Formula	Case	Method	Remark	Result
five-coordinate site of GaF3(01-12)	reaction Ga(CF3COO)2* + F* + CF3COOH(g) → Ga(CF3COO)3* + HF(g) at a top Ga atom (originally bonded to 5 F), 2.01 nm² cell	RPBE//r²SCAN+rVV10	not checked against measurements; a state may be metastable	ΔE of ligand uptake 1.75 eV
Zn on Ni's site in amorphous Ni60Nb40	mean over sites	PBEsol on r²SCAN geometries	the same calculation in r2SCAN missed its lab check; a learned potential made the glass; only 2 sites gave a value; sites were chosen for an easy hop of the host's atom	excess activation energy of vacancy-mediated hopping over Ni's own (hop barrier difference less vacancy binding) -0.30 eV